* ordered Na0.5Li0.5Ta0.5Nb0.5O3 (R3, rhombohedral): RPBE calculated minimum direct band gap 4.281 eV